{"compound": "monoclinic In7AlP4As4", "space_group": "#6", "method": "PET-MAD-S 1.6 (machine-learned potential)", "energy of formation [eV per atom]": -0.4}